Calculated properties

With LDA, we obtain for an isolated sheet of ordered Hf$_{0.5}$Zr$_{0.5}$Se$_2$ (+1.5% uniaxial strain along a shortest lattice vector) an ionization energy of 5.7 eV.